1. SnZrSrBaO$_{6}$ in F-43m, under biaxial strain of +1% in the (001) plane: LDA energy relative to the unstrained structure 2.894 meV atom⁻¹, half-trace of the in-plane stress tensor (compression negative) 3.533 GPa
2. MoW in Cmmm, under biaxial strain of -1.5% in the (001) plane: GGA-PBE (remark: doubtful) energy relative to the unstrained structure 10.94 meV atom⁻¹
3. AlPt$_{3}$ in Pm-3m, uniaxial [110] strain of +3%: PET-OMat-S (machine-learned potential) energy relative to the unstrained structure 7.447 meV atom⁻¹, uniaxial normal stress (compression negative) 4.814 GPa
4. Zn$_{2}$MgO$_{3}$ in Cmc2$_{1}$, under biaxial strain of -2% in the (010) plane: rigid-ion Morse (force field) energy relative to the unstrained structure 3.959 meV atom⁻¹, half-trace of the in-plane stress tensor (compression negative) -2.635 GPa